Computed values

a-Si₃N₄ surface bearing 4.3 NH₂ groups and 4.3 NH groups per nm², reaction N-H* + Si2H6 → N-SiH2(SiH3)* + H2, 1.16 nm² supercell by ωB97M-V//r2SCAN+rVV10 (remark: not checked against measurements; its edge-sharing tetrahedra may be unusually reactive; one patch of a glass that a learned potential made; the slab has a lower form) -> reaction energy (from the separated reactants to the adsorbed products) -0.75 eV, reaction energy (from the separated reactants to the separated products) -0.67 eV, desorption energy of the gaseous product 0.07 eV